When the initial uptake of bis(ethylcyclopentadienyl)ruthenium after the inhibitor hexamethyldisilazane (100 Pa; a full layer wherever it stays) on clean Ru(0001) vs. amorphous SiO2 with 4.1 OH/nm² (precursor pressure at the surface 10 Pa) is calculated with transition-state theory on r2SCAN+rVV10 (no better than guessing on published processes) (remark: this method missed its lab check on sticking probabilities; first steps on ideal surfaces, not a film's selectivity; one patch of a glass that a learned potential made; the reference surface relaxed to a lower form; the slab has a lower form; this approach missed its lab check on selectivity; uptake on Ru(0001) is rough; uptake on SiO2 is rough), the log10[uptake rate on Ru(0001) / uptake rate on SiO2] at 150 °C is 46.5 and the log10[uptake rate on Ru(0001) / uptake rate on SiO2] at 250 °C is 37.9.